bare alpha-Al$_{2}$O$_{3}$(0001), ligand transfer O* + COCl2 → O-COCl* + Cl*, which hands Cl to a top Al atom (originally bonded to 3 O), cell area 1.37 nm² / r2SCAN+rVV10 / chlorine-aluminum distance in the transition-state geometry, for the bond that forms: 2.21 Å / carbon-oxygen distance in the transition-state geometry, for the bond that forms: 2.15 Å / interatomic C-Cl distance in the activated complex (bond cleaved by the reaction): 2.30 Å / lower limit of the imaginary vibrational frequency at the transition state: 243 1/cm
amorphous InGaZnO4, O atom (of a hydroxyl; neighbours Ga at 2.00 Å (which has 5 O), Zn at 2.04 Å (5 O), In at 2.31 Å (5 O); H at 0.972 Å; 0.97 Å from the defect) at interstitial H (charge -1; as a hydroxyl; nearest metals Ga at 2.3 Å, Ga at 2.4 Å, Zn at 2.4 Å, In at 2.6 Å and Zn at 2.7 Å) / r2SCAN meta-GGA (remark: such values missed their lab check; a learned potential made the glass; it may ionize in a larger cell; metals trap two of the electrons, and in HSE06 such forms are almost never as stable as charge +1; includes a lasting rearrangement of the glass) / oxygen-17 quadrupolar coupling C_Q: -6.59 MHz / asymmetry η$_{Q}$ of the quadrupole coupling tensor: 0.32
Ru(0001)-(2×2) with 0.25 ML of O in hcp sites, I atom (bonded to Si, and to Ru of the surface) of intact adsorbed SiH2I2, coverage 0.99 × 10¹⁴ cm⁻² / PBEsol ΔSCF on r2SCAN+rVV10 geometries (remark: its lab check passed, but had no case like this; at best metastable, as a reacted form is lower) / binding energy of the I 3d5/2 photoemission line (zero at the Fermi level, calibrated using one measured line): 619.43 eV
clean Cu(111), band of the bend of CH bonded to two C (mixed with the bend of CH bonded to two C and Cu; the 6th highest in wavenumber of 8 such; one mode per cell) at the reacting site after the step aniline → NHPh* + H* (aniline dissociates at a bond to H), simulation cell of 0.9 nm² / rev-vdW-DF2 (remark: not checked against measurements; the product may have lower forms) / absolute IR intensity A per cell (E-field perpendicular to the surface): 1.0 km/mol
dried amorphous SiO2, with strained, exposed Si and 1.4 free OH per nm², C atom (bonded to 2 H and 2 C) of intact adsorbed EtCOOH, coverage 0.69 per nm² / HSE06 ΔSCF on r2SCAN+rVV10 geometries (remark: its lab check passed, but had no case like this; one small patch, and a learned potential made the glass; the surface is metastable, as it has a lower form; at best metastable, as a reacted form is lower) / E$_{B}$(C 1s) (adsorbate-free surface E$_{vac}$ = 0, calibrated to one experimental line): 292.12 eV
Si(100)-(2×1) with the dangling bond of every dimer atom saturated by one H, N atom (in FN; bonded to F, and to 2 Si of the surface) of reacted NF3 (split into FN (on Si) and 2 × F (on Si)), coverage 0.85 × 10¹⁴ cm⁻² / HSE06 ΔSCF on r2SCAN+rVV10 geometries (remark: other products may be lower; less sure, as electrons probably drifted into a level that the hole pulls down) / E$_{B}$(N 1s) (adsorbate-free surface E$_{vac}$ = 0, calibrated to one experimental line): 404.04 eV
the reaction cyclo[CH(O)CHCHCHCH]* → (Cp)* + O* on Ir(211) / rev-vdW-DF2 (remark: not checked against measurements) / surface reaction energy ΔE, each adsorbate in its own cell: -0.89 eV
initially bare Mo(110), after adsorbing 10.7 Cl per nm², 0.84 nm² cell / r2SCAN+rVV10 (remark: from a provisional projection) / avg. ICOHP (Mo–Mo back bonds, intact), before modification, surface Mo binding 2 added Cl: -2.27 eV / mean ICOHP of the intact Mo–Mo back bonds after modification, for surface Mo bonded to 2 added Cl: -2.05 eV